SnNbS2 (No. 194) was studied in r2SCAN meta-GGA, where its ρλ along the worst axis equals 71.5 ×10⁻¹⁶ Ω m².
Within r2SCAN meta-GGA, ZnGa4Al2 (P21/m) is found to have a ρλ along the worst axis of 15.7 ×10⁻¹⁶ Ω m².